First-principles data

Calculations on Nb_Ta in M-type GdTaO4 (1-in-4 replacement) with DFT (PBEsol) yield a substitution energy E_sub of 0.52 eV.
With DFT (r2SCAN), we obtain for Ge substituting for As in Ga3AlP2As2 in Amm2 (1 in 8) a substitution energy E_sub of 1.72 eV.
With MACE-MPA-0 (machine-learned potential), we obtain for Si_Ge (5-fold site) in Fe2Ge3 in P-4c2, tetragonal (1-in-24 replacement) a substitution energy E_sub of -0.47 eV.
With hybrid DFT (HSE06), we obtain for Au_Ge (next to 3 Se and 3 Te) in Sn2Ge2SeTe3 in R3m, rhombohedral (1-in-8 replacement) (remark: doubtful: it includes the strain energy of another functional's geometry) a substitution energy E_sub of 0.50 eV.
With rVV10, we obtain for Ga_Sn (site 2 of 2) in NbMoSn2S8 in Pmm2, orthorhombic (1-in-4 replacement) a substitution energy E_sub of 0.41 eV.
With TM, we obtain for Y_Sr in SrMg2Bi2 in P-1, triclinic (1-in-5 replacement) (remark: doubtful: it includes the strain energy of another functional's geometry) a substitution energy E_sub of 1.37 eV.
With PET-MAD-S 1.6 (machine-learned potential), we obtain for Nb substituting for Re (site 1 of 2) in Re3MoO12 in Pmmm (1 in 6) a substitution energy E_sub of -3.06 eV.
With BEEF-vdW, we obtain for Sc_Hf in HfTaB4 in P6/mmm, hexagonal (1-in-4 replacement) a substitution energy E_sub of -0.45 eV.
With vdW-DF, we obtain for As_Te (site 2 of 4) in Pb3Sn2SeTe4 in Cm, monoclinic (1-in-12 replacement) (remark: doubtful: it includes the strain energy of another functional's geometry) a substitution energy E_sub of 1.35 eV.
Calculations on Ge_Ga in D03 Fe3Ga (1-in-8 replacement) with PET-OMat-S (machine-learned potential) yield a substitution energy E_sub of -0.05 eV.
Calculations on H substituting for O in NbO in Pm-3m (1 in 12) with DFT (r2SCAN) yield a substitution energy E_sub of 5.13 eV.
With DFT (PBEsol), we obtain for Li_Mg (site 1 of 3) in Mg3MoO6 in R3, rhombohedral (1-in-21 replacement) a substitution energy E_sub of 3.32 eV.
With optB88-vdW, we obtain for Nb_Pt (11-fold site) in Pt2Ge in P31m, trigonal (1-in-18 replacement) (remark: doubtful: it includes the strain energy of another functional's geometry) a substitution energy E_sub of -0.05 eV.
Calculations on Pb_Cu in T′-La2CuO4 (1-in-5 replacement) with vdW-DF3-opt2 (remark: doubtful: it includes the strain energy of another functional's geometry) yield a substitution energy E_sub of -0.19 eV.
With r2SCAN+D4, we obtain for In_Hg in Hg3AsS4Br in P63mc, hexagonal (1-in-12 replacement) (remark: doubtful) a substitution energy E_sub of -0.14 eV.
Calculations on Sc_Ta (site 3 of 3) in Ta5Ru3 in P4/mmm, tetragonal (1-in-20 replacement) with PET-OMat-S (machine-learned potential) yield a substitution energy E_sub of -0.48 eV.